Simulation summary

formula & system & theory & remark & binding energy of occupied level 18 (counted from the highest, with levels of like energy grouped) [eV] & binding energy of occupied level 19 (counted from the highest, with levels of like energy grouped) [eV] & binding energy of occupied level 20 (counted from the highest, with levels of like energy grouped) [eV] & binding energy of occupied level 21 (counted from the highest, with levels of like energy grouped) [eV] & binding energy of occupied level 22 (counted from the highest, with levels of like energy grouped) [eV] & binding energy of occupied level 23 (counted from the highest, with levels of like energy grouped) [eV] \\
\hline
gaseous SiF3(NEt2) & name: (diethylamino)trifluorosilane & G0W0@ωB97X-D3(BJ)//ωB97X-D3(BJ) & not checked against measurements & 20.5 & 21.4 & 23.6 & 24.9 & 28.6 & 37.4 \\